First-principles data

formula & system & functional & remark & ⁶⁷Zn quadrupolar coupling constant C_Q [MHz] \\
\hline
InGaZnO4 in a low-density amorphous state at 4.75 g/cm³ & Zn atom (bonded to 5 O; 2.93 Å from the defect) at interstitial H (charge -1; as a hydroxyl; nearest metals Zn at 2.4 Å, In at 2.5 Å, Zn at 2.5 Å, Zn at 2.9 Å and Ga at 3.1 Å) & HSE06 on r²SCAN geometries & such values missed their lab check; a learned potential made the glass; metals trap two of the electrons, and in HSE06 such forms are almost never as stable as charge +1 & -22.6 \\